NiCo<sub>3</sub>Pt in R3m, +0.75% [010] uniaxial strain | DFT-PBEsol | calculated band-gap energy 0.00 eV
SbSeI in Pnma | HSE06@PBE | calculated band-gap energy 2.00 eV [measured: optical gap = 1.63 eV (optical absorption)]
Ni<sub>2</sub>MgSrSi<sub>2</sub> in P-3m1 | PBEsol+DMFT | largest lasting magnetic moment of any d shell in the paramagnetic regime 0.015 Bohr magnetons | largest instantaneous d-shell moment m<sub>inst</sub> 0.935 Bohr magnetons | quasiparticle mass renormalization 1.105
Cu<sub>2</sub>SrSiS<sub>4</sub> in P-42<sub>1</sub>m | DFT-r2SCAN | DOS near E<sub>F</sub> (about ±0.4 eV) 0.517 states/eV per atom | ΔE relative to the I-42m configuration 354.0 meV/atom
Hf<sub>3</sub>Ti<sub>3</sub>C<sub>4</sub> in P3m1 | MACE-MPA-0 (machine-learned potential) (remark: without LO-TO splitting) | top zone-centre optical mode 593 cm-1
AlLaTeSe in Pm | DFT-r2SCAN | average volume per atom 27.5 Å³ per atom
Zn<sub>2</sub>Pb<sub>3</sub>S<sub>5</sub> in I-4m2 | DFT-r2SCAN | photon energy at which the absorption coefficient reaches 10 μm⁻¹ 2.191 eV | optical reflectance for 589 nm light 29.79 % | refractive index at 589 nm 3.359 | extinction coefficient at 589 nm 0.370 | refractive index at 193 nm 1.413 | extinction coefficient at 193 nm 1.870
C<sub>3</sub>S<sub>8</sub> in P-1, under 4.5 GPa | HISS | calculated band-gap energy 2.06 eV